First-principles data

Q: What does DFT (LDA) give for Bi2 Cs1 Mg4 Sb1 [P4/mmm]?
A: The formation energy from the elements is -0.5 eV/atom.

Q: What does DFT (r2SCAN) give for the Ag-Cu-Sn compound Ag2CuSn2 [I4mm]?
A: The formation energy from the elements is 0.1 eV/atom.